Calculated properties

Task: estimate the r2SCAN meta-GGA result for rhombohedral Li<sub>3</sub>RhF<sub>6</sub> in R-3.
Answer: mean atoms-in-molecules (AIM) basin volume for Li 3.1 Å3, mean atoms-in-molecules (AIM) basin volume for Rh 12.0 Å3 and mean atoms-in-molecules (AIM) basin volume for F 13.9 Å3

Q: What does r2SCAN meta-GGA give for monoclinic Ce<sub>2</sub>VO<sub>2</sub>Se<sub>2</sub> in C2/m?
A: The conduction-band effective mass is 4.10 m_0.

Q: What does r2SCAN meta-GGA give for cubic ordered RhGa<sub>0.5</sub>Al<sub>0.5</sub> in Fm-3m?
A: The n(Rh 4d) per atom summed over filled states is 8.5, the normalized first moment of the occupied Rh 4d projected density of states about E<sub>F</sub> is -3.50 eV, the n(Ga 4s) per atom summed over filled states is 0.9, the normalized first moment of the occupied Ga 4s projected density of states about E<sub>F</sub> is -8.62 eV, the n(Ga 4p) per atom summed over filled states is 2.1 and the normalized first moment of the occupied Ga 4p projected density of states about E<sub>F</sub> is -5.02 eV.

Task: estimate the r2SCAN meta-GGA result for hexagonal GdCo<sub>3</sub>Ga<sub>2</sub> in P6/mmm.
Answer: d ln μ/d ln V of the magnetic moment μ 0.94 and bulk modulus 117 GPa